First-principles data

## PdNi2InSb [P3m1], +3% biaxial strain in the (0001) plane
r2SCAN results
theoretical band gap: 0.00 eV

## Ir1 Nd1 Sb1 [I4₁md, tetragonal]
HSE06 results
density of states within about 0.2 eV of the Fermi level: 0.237 states/eV per atom
spin polarisation near the Fermi level: -0.21 %
largest spin moment on one atom: 2.878 μB

## Ag1 Cu5 Ni2 [Pmm2, orthorhombic], -1% uniaxial strain along [100]
PBEsol results
density of states within about 0.2 eV of the Fermi level: 0.505 states/eV per atom
energy relative to the unstrained cell: 0.606 meV/atom
uniaxial stress, positive in tension: -1.645 GPa

## Ba1 Cu2 Ge1 S4 [I4̄2m, tetragonal]
r2SCAN results
onset of strong absorption (10 per μm): 2.251 eV
reflectance at 589 nm: 28.66 %
refractive index at 589 nm: 3.290
extinction coefficient at 193 nm: 1.416